Computed values

TASK gives Ti3CoZn2 (P4/mmm) a DOS near E_F (about ±0.2 eV) of 0.654 states/eV per atom.

r2SCAN predicts that MgCo2BiO6 (R3) has a DOS near E_F (about ±0.4 eV) of 0.255 states/eV per atom.

optB88-vdW gives substitutional zinc on the germanium site (6-fold site) in Ca3Mg4Ge4 (C2/m) (1 of 12 replaced) (remark: doubtful: it includes the strain energy of another functional's geometry) a substitutional energy of 1.14 eV.

PBEsol gives potassium metaantimonate (Fd-3m) a theoretical maximum gap around the Fermi energy of 1.367 eV and a theoretical energy gap between occupied and unoccupied states of 1.367 eV.

LDA gives the (11-20) surface of AlBAs2 (R3m) (5.5 Å film) (remark: doubtful: it includes the strain energy of another functional's geometry) a surface energy of 0.78 J/m^2.

HSE06 gives neutral hydrogen in an interstitial position in Cs2IrPdO6 (P-3m1) (30-atom cell, chemical potentials of the pure elements) (remark: not the ground state; doubtful: it includes the strain energy of another functional's geometry) a formation energy E_f of -1.29 eV.

r2SCAN+D3(BJ) predicts that a neutral vacant selenium site (site 3 of 6) in Ga8TeSe6S (P3m1) (48-atom cell, chemical potentials of the pure elements) has a formation energy E_f of 3.34 eV.

HSE06 gives the neutral zirconium self-interstitial in ZrRh8Sb2 (Immm) (supercell of 33 atoms) (remark: doubtful: the average over energy may be far from the value at the Fermi level itself, and can even change the other way) a DOS near E_F (about ±0.4 eV) of 0.534 states/eV per atom.